| compound | system | method | remark | result |
|---|---|---|---|---|
| a single Ir adatom at an A step (with a square microfacet), with Ag in every second site of its edge, of Ir(111) | - | transition-state theory on RPBE with r²SCAN+rVV10's prefactor | the same calculation in r2SCAN+rVV10 missed its lab check on barriers; the adatom is metastable, as it's lower once it enters or rearranges the surface; the added element's arrangement is assumed | rate per path of descending the step by a hop (25 °C) 4.4e-10 s⁻¹; rate per path of descending the step by a hop (100 °C) 1e-05 s⁻¹; rate per path of descending the step by a hop (250 °C) 1.0 s⁻¹; rate per path of descending the step by a hop (400 °C) 610 s⁻¹ |
| subsurface interstitial S under the Al-terminated θ-CuAl2(001) surface | 1.4 S atoms/nm², most stable site 2.15 to 5 Å deep | r²SCAN+rVV10 on rescaled rev-vdW-DF2 geometries | the same calculation in rev-vdW-DF2 missed its lab check on pure metals | absorption energy (S taken from gaseous H2S minus H2, negative if exothermic) 1.11 eV; energy relative to S on the surface 3.52 eV |
| WOI$_2$ on Si-terminated tetragonal WSi$_2$(112) | - | r²SCAN+rVV10//rev-vdW-DF2 | the same calculation in rev-vdW-DF2 missed its lab check; the surface itself rearranges; some starts fell apart, so it may be short-lived | adsorption energy (negative if bound) -4.88 eV; formation energy (against W(s), HI(g), H2O(g) and H2(g)) -3.41 eV |
| TiO$_2$ (structure type: anatase) | (112) film coherently strained by +1% in plane, C2/c, crystal frame of undistorted anatase with a ≤ b | LDA | the same calculation in r2SCAN+rVV10 missed its lab check; r2SCAN+rVV10 missed a lab check of how strain shifts anatase's soft mode | soft-mode frequency along a 236 cm-1; soft-mode frequency along b 236 cm-1; soft-mode frequency along c 341 cm-1; soft-mode share of the ionic permittivity along a 0.41; soft-mode share of the ionic permittivity along b 0.41; soft-mode share of the ionic permittivity along c 0.99 |